Formula	Symmetry	Theory	Remark	Formation energy [eV per atom]
Sr2MnRePb4	I-4m2	PET-OMat-S (machine-learned potential)	doubtful: it relaxed to a cell whose proportions differ from the given one's by over 8%	0.15